isolated system of one neutral sulfur atom and one neutral lanthanum atom, spin-polarized (unrestricted), lowest state found / scalar-relativistic ωB97M-V (remark: unlike r2SCAN's) / net number of unpaired spins (1.1 Å apart): 1
reaction NiCp(NO)(g) + 2 Al(CH3)3(g) → NiAl(s) + Al(CH3)2Cp(g) + HCN(g) + CO(g) + 3/2 H2(g) + 2 CH4(g) / ωB97M-V with measured sublimation enthalpies and rev-vdW-DF2's formation energy of the solid (remark: this method missed its lab check) / reaction enthalpy at 298 K: -3.43 eV
clean (111) facet of Cu, reaction RuCp2 → C10H9Ru* + H* (by C-H scission; RuCp2 = bis(cyclopentadienyl)ruthenium), 10 Pa gas pressure, 0.88 nm² cell / transition-state theory on rev-vdW-DF2//r2SCAN+rVV10 (remark: this method missed its lab check on sticking probabilities; assumes that the H is carried off) / log10 of the net rate per site in s⁻¹, ignoring competing reactions (150 °C): -4.4 / log10 of the net rate per site in s⁻¹, ignoring competing reactions (250 °C): -3.5 / log10 of the net rate per site in s⁻¹, ignoring competing reactions (350 °C): -2.8 / log10 of the net rate per site in s⁻¹, ignoring competing reactions (450 °C): -2.4
gaseous SiEt4, name: tetraethylsilane / ωB97M-V without VV10//ωB97X-D3(BJ) / dipole moment: 0.00 D
the reaction Ti(CH3CH(CH3)O)4(g) + 2 SiH4(g) → TiSi2(s) + 4 CH3C(CH3)O(g) + 6 H2(g) / r2SCAN+rVV10//rev-vdW-DF2 (remark: this method missed its lab check, putting depositions too far uphill) / electronic reaction energy: 5.82 eV / reaction free energy with each gas at 1 bar (200 °C): 0.33 eV / reaction free energy with each gas at 1 bar (300 °C): -0.65 eV / reaction free energy with each gas at 1 bar (400 °C): -1.63 eV
cubic Ir (Fm3̄m), unsupported 1.16-nm-thick nanosheet with (100) faces, made, thickness: 6 atomic layers, adsorbate: F (ordered, top side only), coverage: 6.7 atoms/nm² / RPBE on rescaled r2SCAN geometries (remark: not checked against measurements) / adsorption energy per F atom (against ½ F2, negative if bound, without zero-point energy): -2.35 eV
otherwise clean GaN(10-10), reaction N2H4(g) + H* → N2H3* + H2(g) (exchange with a surface group; the molecule's H atom bonds to the surface group's H atom, and the rest of the molecule stays on the surface) at a surface Ga atom, 1.32 nm² cell / r2SCAN+rVV10 (remark: not checked against measurements) / adsorption energy before reaction (negative if bound): -2.20 eV / reaction energy (from the separated reactants to the separated products): -1.22 eV / reaction energy (from the separated reactants to the adsorbed products, before desorption): -1.37 eV / desorption energy of the gaseous product: 0.16 eV
*SiH → *H + *Si on Mo(110), Si precoverage 14.3 atoms/nm², supercell area of 1.12 nm² / r2SCAN+rVV10//rev-vdW-DF2 (remark: the same calculation in rev-vdW-DF2 missed its lab check on clean surfaces' barriers; the surface itself rearranges) / activation barrier from the adsorbed reactant: 0.38 eV / energy of the transition state less that on the clean surface, both relative to the gas: 1.20 eV
V_O at the 180° domain wall parallel to (010) in the polar orthorhombic Pca2₁ phase of Hf₀.₅Zr₀.₅O₂, with tetragonal displacements continuing across the wall and no slip of the polar layers, alternating cation planes normal to c, charge state 0, 3-fold coordinated oxygen site at (0.25, 0.75, 0.25) in reduced coordinates of the nonpolar parent, 53 Å² of wall per defect, wall motion keeping oxygen in its tetrahedral cation cage / HSE06 on r2SCAN+rVV10 geometries (remark: not checked against measurements) / barrier for the wall to step through the defect (easier direction): 0.039 eV / barrier for the wall to step through the defect (harder direction): 0.041 eV / highest overall climb for the wall to pass the defect (easier direction): 0.224 eV / highest overall climb for the wall to pass the defect (harder direction): 0.230 eV / barrier for the same area of wall without the defect: 0.145 eV
ferroelectric orthorhombic ZrO₂, substitutional Ru on the Zr site (RuZr) / DD-RSH-CAM / zero phonon line (electron capture at charge 0): 3.26 eV / relaxation energy (electron capture at charge 0): 1.09 eV / mean phonon energy (electron capture at charge 0): 73 meV / lower bound on the Huang Rhys factor (electron capture at charge 0): 14.9 / classical barrier to nonradiative capture (electron capture at charge 0): 1.09 eV / emission peak if radiative (electron capture at charge 0): 2.17 eV
wurtzite AlN with Sc on 8.33% of the cation sites, (0001) film at +1% biaxial strain, one quasi-random Al44Sc4N48 cell, lowest unconstrained path found for polarization reversal in 48 formula units / LDA (remark: not checked against measurements) / switching barrier: 80.8 meV per formula unit
tungsten sulfide WS₂, primary S recoil, 2H polytype, bonded to 3 W, 150-atom cell at 0 K, at r2SCAN+rVV10's lattice, kicked about 3° off the line of one of its bonds, away from that neighbour, 98° from pointing at a bonded neighbour, 133° from the c axis, on a line that passes 0.3 Å from the S atom 4.8 Å ahead, one trajectory after a recoil of 9.95 eV / r2SCAN (remark: not checked against measurements) / energy stored in the relaxed damage: 6.53 eV
reaction [Al(H₂O)₆]³⁺ + C₃H₅O₃⁻ ⇌ [Al(C₃H₅O₃)(H₂O)₄]²⁺ + 2 H₂O in aqueous solution, ligand, in any protonation state: L-lactate / ωB97M-V/SMD//B3LYP-D4 with no outer waters (remark: this method missed its lab check; the method's mean absolute error on like measurements is 8.1 log units) / log10 of the binding constant at 25 °C: 12.4 / standard Gibbs energy of reaction at 25 °C: -71.0 kJ/mol
Nb (Im-3m), C migration by the interstitial mechanism / r2SCAN + harmonic transition-state theory (remark: this method missed its lab check on diffusivities) / log10 of the diffusivity in m²/s (100 °C): -25.1 / log10 of the diffusivity in m²/s (400 °C): -16.8 / log10 of the diffusivity in m²/s (800 °C): -13.0 / activation energy of diffusion (Arrhenius slope at 400 °C): 1.37 eV / log10 of the diffusion prefactor D0 in m²/s (400 °C): -6.6
N replacing O in the Ru(0001) / a-SiO₂ / Ru(0001) stack with 1.1 O atoms per nm² in excess, 1.2 Å from the outermost electrode layer at interface 1, site with 1 Ru + 1 Si nearest neighbours, areal density 10.5×10¹³ cm⁻² / LAK (remark: one site in one model; the defect moves or rebonds away from this site) / number of Bader electrons that the electrode gains from the defect: -0.21 / Bader charge of the N atom: -1.57 e
amorphous In-Zn oxide (In:Zn = 1:3), O atom (neighbours Zn at 1.96 Å (which has 4 O), Zn at 1.99 Å (5 O), Zn at 2.00 Å (4 O), In at 2.34 Å (6 O); 3.44 Å from the defect) at an O vacancy (charge +1; the missing O was bonded to 2 In and 2 Zn; nearest metals Zn at 1.8 Å, Zn at 2.3 Å, In at 2.4 Å, In at 2.6 Å and Zn at 2.8 Å) / LAK on r2SCAN geometries (remark: a learned potential made the glass; it may ionize in a larger cell; this form is never the stable one in HSE06) / net s spin on the atom (in its PAW sphere): 0.005 electrons / net p spin on the atom (in its PAW sphere): 0.043 electrons
formation of cyclo[C(CH₂CH₃)CH₂CH₂CHCH]* and H* from cyclo[C(CH₂CH₃)CH₂CH₂CH₂CH]* on the Ni(111) facet / harmonic transition-state theory on r2SCAN+rVV10//rev-vdW-DF2 (remark: the same calculation in rev-vdW-DF2 missed its lab check on barriers) / log10 of the forward rate constant in s⁻¹ (200 °C): 9.9 / log10 of the forward rate constant in s⁻¹ (300 °C): 10.5 / log10 of the forward rate constant in s⁻¹ (400 °C): 10.9 / log10 of the backward rate constant in s⁻¹ (300 °C, per site at unit coverages): 7.7 / log10 of the reaction probability per collision from the gas (300 °C): 0.0
wurtzite-structure ZnO with 50% of its cation sites occupied by Mg, zero external stress, random alloy modelled by one Zn₂₄Mg₂₄O₄₈ SQS, no domain walls / LDA (remark: not checked against measurements) / piezoelectric constant e33: 1.56 C/m² / piezoelectric constant e31: -0.68 C/m² / piezoelectric constant e15: -0.48 C/m² / piezoelectric constant e31,f of a clamped film: -1.60 C/m²
tetragonal HfSiO₄ (I4₁/amd), Hf vacancy defect (VHf), charge +1, spin 1/2, about C1 symmetry, nucleus: O with 1 Si at 1.60 Å and 2 Hf at 2.14 to 2.29 Å, 2.76 Å from the atom with the most spin / r2SCAN on HSE06 geometries (remark: the state is in doubt; in a test radical the isotropic part was over 25% off the all-electron value) / isotropic ¹⁷O hyperfine coupling a: -3.53 MHz / axial ¹⁷O hyperfine coupling b (A∥ = a + 2b): -6.57 MHz
monoclinic Sr₃Ge₂N₂ (P2₁/m), r2SCAN-optimized geometry with lattice parameters b < a < c / r2SCAN + SOC / product ρλ of resistivity and mean free path (constant mean free path, from the conductivity's mean over directions): 50.9 ×10⁻¹⁶ Ω m²
CH₃C(O)OOH + Si(OH)₃(SiH₃) → CH₃COOH + Si(OH)₃(OSiH₃) (in water), in pure water, 1 M undissociated molecules, continuum solvation only / DLPNO-CCSD(T)/CBS//B3LYP-D4 plus ωB97M-V/SMD solvation (remark: checked against only a few measurements) / Gibbs energy of reaction at 25 °C: -558.4 kJ/mol
3C-SiC:Al (F-43m, 0.926% of C sites, [Al] = 4.5×10²⁰ cm⁻³), neutral dopants on a regular lattice, r2SCAN cell of the dopant-free crystal, SOC off / LAK on r2SCAN geometries (remark: not checked against measurements; one dopant per cell can't show mixed charge states) / number of free carriers per dopant in the host's bands: 0.00
gas-phase dissociative ionization e⁻ + AsH2(iPr) → AsH2 + iPr⁺ + 2 e⁻ / ωB97M-V//ωB97X-D3(BJ) (remark: not checked against measurements) / thermochemical threshold energy at 0 K: 9.67 eV
layer of O adatoms on the Si-terminated (101̄2) surface of TaSi₂, supercell area of 1.53 nm² / rev-vdW-DF2 (remark: not checked against measurements; the surface itself rearranges; lies above a mixture of thinner and denser layers in rev-vdW-DF2) / mean formation energy per adsorbate (5.9 per nm², against O2(g)): -3.77 eV / mean formation energy per adsorbate (7.9 per nm², against O2(g)): -3.74 eV / mean formation energy per adsorbate (9.8 per nm², against O2(g)): -3.76 eV / mean formation energy per adsorbate (11.8 per nm², against O2(g)): -3.73 eV / mean formation energy per adsorbate (18.3 per nm², against O2(g)): -3.68 eV